Simulation summary

| Formula | Symmetry | System | Functional | Result |
|---|---|---|---|---|
| HfZrNbNiSi4 | Pm, #6 | superlattice, 1/1 stacking | PBE | average distance from Hf to its 8 nearest neighbors 2.828 Å; average distance from Zr to its 8 nearest neighbors 2.800 Å |
| Hf3Ta3Ti2 | Pmma, #51 | superlattice, 2/2 stacking | PBE | average distance from Hf to its 8 nearest neighbors 3.002 Å |